Simulation summary

Mg3CdB8 in P6/mmm by BEEF-vdW → volume per atom 10.0 A^3/atom
Au$_{2}$CdSiSe$_{2}$Te$_{2}$ in C2, #5 by HSE06 → calculated E$_{g}$ (direct) 1.374 eV
BaYCuSe$_{3}$ in Cmcm, #63, -3% biaxial strain in the (001) plane by PBEsol (remark: without LO-TO splitting) → top zone-centre optical mode 214 1/cm
YScCTe in P$\bar{6}$m2, #187 by HISS → bulk modulus 104 GPa
Mg3ZnSi2O8 in Cm by MACE-MPA-0 (machine-learned potential) (remark: without LO-TO splitting) → top zone-centre optical mode 813 1/cm
pyrite-type RuO$_{2}$ by r2SCAN (remark: without LO-TO splitting) → top zone-centre optical mode 616 1/cm; vs observed: RuO2 (rutile, P42/mnm): highest zone-centre phonon 716 cm⁻¹ (single crystal, B2g, highest of Raman-active modes only, Raman scattering)
YIn$_{2}$GaN$_{4}$ in P3m1, #156 by LAK → effective mass of electrons 0.16 m_0
BiCuOTe in P4/nmm, #129 by PBEsol (remark: without LO-TO splitting) → top zone-centre optical mode 380 1/cm